DFT results

* MoCoNiSi<sub>3</sub> (#6): WC (remark: doubtful: it includes the strain energy of another functional's geometry) energy of mixing ΔE<sub>mix</sub> (reference states: MoNi<sub>2</sub>Si<sub>3</sub> and MoCo<sub>2</sub>Si<sub>3</sub>, both in space group R3m) 22.46 meV atom⁻¹